DFT results

* bare TiSi$_{2}$(001) in the C54 phase, reaction MoCl5 → MoCl3* + Cl* + Cl* (in which further bonds part too), 1.57 nm² cell: r2SCAN+rVV10 (remark: other bonds change too; the slab has a lower form) Mo-Cl distance at the transition state (a bond that the reaction breaks) 3.35 Å, lower bound on the transition state's imaginary frequency 63 cm-1, zero-point correction to the transition-state energy (relative to the separated reactants) 0.04 eV
* gas-phase reaction GaH3 + NH3 → GaH2(NH2) + H2: PBE0-D3(BJ) (remark: not checked against measurements) reaction enthalpy at 298 K -36.8 kJ/mol, reaction entropy at 298 K and 1 bar -16 J/(mol K)
* hydrogen-terminated Si(001)-2×1 surface with SB steps in the non-rebonded configuration, reaction Cl(g) + H* → HCl(g) (abstraction by a radical) at a surface Si atom at a step's edge, 4.73 nm² cell: r2SCAN+rVV10 (remark: this method missed its lab check on barriers; a barrierless path may exist; other bonds change too) transition-state energy (relative to the separated reactants) -0.88 eV, reverse barrier (from the adsorbed products) 0.48 eV
* wurtzite GaN co-doped with Zn (8.33% of cation sites) and Si (8.33% of cation sites), (0001) film at +2% biaxial strain, one quasi-random Ga40Zn4Si4N48 cell, single domain: PBEsol (remark: the same calculation in r2SCAN+rVV10 missed its lab check) piezoelectric constant d33,f of a clamped film (along its normal) 2.89 pm/V
* N$_{2}$* dissociation to 2 N* on Mo(110) pre-covered with 10.7 F atoms/nm², 1.12 nm² cell: harmonic transition-state theory on rev-vdW-DF2 (remark: this method missed its lab check on clean surfaces' barriers; the layer has a lower arrangement that the search missed; the layer rearranges into a higher form than its reference, and a lower one may exist; any barrier to entering the layer is left out) log10 of the reaction probability per collision from the gas (300 °C, if the layer doesn't block it) -1.0
* a free-standing (001) film of 6 cation layers cut from polar orthorhombic (Pca21) Hf0.5Zr0.5O2, polar axis c, Hf and Zr in alternate planes, with 1 × (O replaced by N on the positive face and O replaced by F on the negative face) per 26 Å² cell: r2SCAN+rVV10 (remark: not checked against measurements) mean bond length of F bound to 2 cations (at the polarization's negative face) 2.14 Å, mean Bader charge of F bound to 2 cations (at the polarization's negative face) -0.77 e, mean bond length of O bound to 2 cations (at the polarization's negative face) 1.99 Å, mean Bader charge of O bound to 2 cations (at the polarization's negative face) -1.20 e, mean bond length of O bound to 3 cations (at the polarization's negative face) 2.17 Å, mean Bader charge of O bound to 3 cations (at the polarization's negative face) -1.35 e
* Ti-doped polar orthorhombic ZrO$_{2}$ (Pca2₁) with Ti on 6.25% of cation sites, (001) film at 0% biaxial strain, one quasi-random Zr30Ti2O64 cell: r2SCAN+rVV10 effective coordination number of Ti 5.7, mean bond length of Ti 2.004 Å, effective coordination number of Zr 6.7, mean bond length of Zr 2.143 Å, effective coordination number of O 3.3, mean bond length of O 2.131 Å
* hydroxylated HfO$_{2}$ (monoclinic) (001), 7.6 bridging OH/nm^2, reaction O-H* + (O)2Hf(NEtMe)2* → (O)3Hf(NEtMe)* + HNEtMe (later ligand exchange; following O-H* + Hf(NEtMe)4 → O-Hf(NEtMe)3* + HNEtMe and then O-H* + O-Hf(NEtMe)3* → (O)2Hf(NEtMe)2* + HNEtMe; the grafted Hf is bonded to three O of the surface), 1.06 nm² cell: transition-state theory on HSE06-D3(BJ)//r2SCAN+rVV10 (remark: r2SCAN+rVV10 missed its lab check on barriers; may be largely strain) log10 of the rate constant of crossing the barrier in s⁻¹ (100 °C) 3.2, log10 of the rate constant of crossing the barrier in s⁻¹ (200 °C) 5.3, log10 of the rate constant of crossing the barrier in s⁻¹ (300 °C) 6.7, log10 of the rate constant of crossing the barrier in s⁻¹ (400 °C) 7.7
* one Cr atom on free-standing monolayer h-BN with a V_B + 3 O complex (single B vacancy, 3 rim atoms replaced by O): HSE06+rVV10 on r2SCAN+rVV10 geometries (remark: not checked against measurements; assumes that the spin changes freely) barrier to pass through the sheet from where it lands 2.59 eV
* h-BN in P6$_{3}$/mmc, Vac$_{B}$ center, at the measured lattice, charge -2, spin 1/2, about Cs symmetry, nucleus: N with 3 B at 1.43 to 1.61 Å, part of the defect, 2.97 Å from the atom with the most spin: r2SCAN on HSE06 geometries quadrupole coupling eQVzz/h of ¹⁴N -2.96 MHz, net spin on the atom (in its Voronoi cell) 0.000 electrons
* Br atom loss from gaseous SbOBr$_{2}$ to form SbOBr: r2SCAN-D4//ωB97X-D3(BJ) (remark: not checked against measurements) bond dissociation energy at 0 K 1.39 eV
* the gas-phase ligand exchange WCl6 + Al(C2H5)3 → W(C2H5)Cl5 + Al(C2H5)2Cl: ωB97X-D3(BJ) reaction entropy at 298 K and 1 bar 23.7 J/(mol K), zero-point contribution to the reaction enthalpy 3.7 kJ/mol